DFT results

r2SCAN meta-GGA predicts that AgY₆S₄ in Cmcm, no. 63 has a crystal elongation from the Wulff construction of 1.13, a flatness of the crystal's equilibrium form of 1.063, an area fraction of the dominant facet family in the Wulff shape of 50 %, an average surface energy of the equilibrium crystal shape of 0.93 J/m², a formation energy of a 5 nm nanoparticle of -1.555 eV atom⁻¹ and a degree of sphericity of the equilibrium crystal habit of 0.89.
r²SCAN+rVV10 predicts that PdTlF₆ in P-1, no. 2 has a crystal elongation from the Wulff construction of 1.2, a flatness of the crystal's equilibrium form of 1.11, an area fraction of the dominant facet family in the Wulff shape of 21 %, an average surface energy of the equilibrium crystal shape of 0.52 J/m² and a formation energy of a 5 nm nanoparticle of -1.667 eV atom⁻¹.